Zr2TaSe6 [C2/m] was studied in r²SCAN+rVV10, where its exfoliation energy normalised by in-plane area equals 18.8 meV Å⁻², its layer exfoliation energy (ΔE_exf) equals 73 meV/atom, its exfoliation energy from a more stable stacking equals 21.1 meV Å⁻², its N(E_F) of the monolayer equals 0.31 per eV per atom and its monolayer work function equals 5.08 eV.
Within r²SCAN+rVV10, YPO4·2H2O [C2/c] is found to have an exfoliation energy normalised by in-plane area of 50.3 meV Å⁻², a layer exfoliation energy (ΔE_exf) of 64 meV/atom, an E_exf (unrelaxed layer) of 68.3 meV Å⁻², an ionisation energy I of the free-standing layer of 6.85 eV and an electron affinity of the monolayer of 1.15 eV.
Sr3Cu [Cmcm] was studied in r²SCAN+rVV10, where its exfoliation energy normalised by in-plane area equals 49.2 meV Å⁻², its layer exfoliation energy (ΔE_exf) equals 283 meV/atom, its N(E_F) of the monolayer equals 0.93 per eV per atom, its monolayer work function equals 2.80 eV and its layer thickness d (between outermost atomic centres) equals 4.40 Å.
YPSe3S [P-1] was studied in r²SCAN+rVV10, where its exfoliation energy normalised by in-plane area equals 14.8 meV Å⁻², its layer exfoliation energy (ΔE_exf) equals 54 meV/atom, its ionisation energy I of the free-standing layer equals 6.30 eV and its electron affinity of the monolayer equals 4.36 eV.
Within r²SCAN+rVV10, SeOF [P1] is found to have an exfoliation energy normalised by in-plane area of 17.1 meV Å⁻², a layer exfoliation energy (ΔE_exf) of 52 meV/atom, an E_exf (unrelaxed layer) of 22.1 meV Å⁻², a vacuum level difference between the two sides of the monolayer of 1.48 eV and a layer thickness d (between outermost atomic centres) of 2.80 Å.
Within r²SCAN+rVV10, NpSnBr6 [C2/m] is found to have an exfoliation energy normalised by in-plane area of 12.1 meV Å⁻², a layer exfoliation energy (ΔE_exf) of 73 meV/atom and an ionisation energy I of the free-standing layer of 6.61 eV.
Within r²SCAN+rVV10, HgI2 [P4_2/nmc] is found to have an exfoliation energy normalised by in-plane area of 13.5 meV Å⁻², a layer exfoliation energy (ΔE_exf) of 87 meV/atom, an ionisation energy I of the free-standing layer of 6.40 eV and an electron affinity of the monolayer of 4.14 eV.
IrI2Cl [C2/m] was studied in r²SCAN+rVV10, where its exfoliation energy normalised by in-plane area equals 13.8 meV Å⁻², its layer exfoliation energy (ΔE_exf) equals 65 meV/atom and its exfoliation energy from a more stable stacking equals 14.8 meV Å⁻².
Within r²SCAN+rVV10, MnTe3 [P2_1/c] is found to have an exfoliation energy normalised by in-plane area of 20.2 meV Å⁻², a layer exfoliation energy (ΔE_exf) of 83 meV/atom, a monolayer work function of 4.95 eV, a layer thickness d (between outermost atomic centres) of 4.16 Å and an interlayer spacing in the crystal of 7.13 Å.
CeSe2I2 [C2/m] was studied in r²SCAN+rVV10, where its exfoliation energy normalised by in-plane area equals 12.1 meV Å⁻², its layer exfoliation energy (ΔE_exf) equals 62 meV/atom and its exfoliation energy from a more stable stacking equals 12.9 meV Å⁻².
CuBr [P4/nmm] was studied in r²SCAN+rVV10, where its exfoliation energy normalised by in-plane area equals 17.0 meV Å⁻², its layer exfoliation energy (ΔE_exf) equals 62 meV/atom, its ionisation energy I of the free-standing layer equals 5.43 eV, its electron affinity of the monolayer equals 3.41 eV and its layer thickness d (between outermost atomic centres) equals 3.25 Å.
CuSbS2 [Pnma] was studied in r²SCAN+rVV10, where its exfoliation energy normalised by in-plane area equals 46.4 meV Å⁻², its layer exfoliation energy (ΔE_exf) equals 132 meV/atom, its ionisation energy I of the free-standing layer equals 4.27 eV and its electron affinity of the monolayer equals 3.67 eV.
Within r²SCAN+rVV10, ScSiSe3 [R-3] is found to have an exfoliation energy normalised by in-plane area of 16.7 meV Å⁻², a layer exfoliation energy (ΔE_exf) of 61 meV/atom, an ionisation energy I of the free-standing layer of 6.51 eV and an electron affinity of the monolayer of 4.89 eV.
Within r²SCAN+rVV10, Sr4Pt [Cmce] is found to have an exfoliation energy normalised by in-plane area of 49.1 meV Å⁻², a layer exfoliation energy (ΔE_exf) of 295 meV/atom, a N(E_F) of the monolayer of 0.89 per eV per atom, a monolayer work function of 2.62 eV and a layer thickness d (between outermost atomic centres) of 4.83 Å.
VOTe [Pmmn] was studied in r²SCAN+rVV10, where its exfoliation energy normalised by in-plane area equals 23.2 meV Å⁻², its layer exfoliation energy (ΔE_exf) equals 44 meV/atom, its N(E_F) of the monolayer equals 0.35 per eV per atom, its monolayer work function equals 4.86 eV and its net moment μ_net of the free-standing layer equals 1.57 μB per formula unit.
Within r²SCAN+rVV10, MnRhTe4 [P2/m] is found to have an exfoliation energy normalised by in-plane area of 28.9 meV Å⁻², a layer exfoliation energy (ΔE_exf) of 131 meV/atom, an E_exf (unrelaxed layer) of 38.3 meV Å⁻², a N(E_F) of the monolayer of 0.34 per eV per atom and a monolayer work function of 5.06 eV.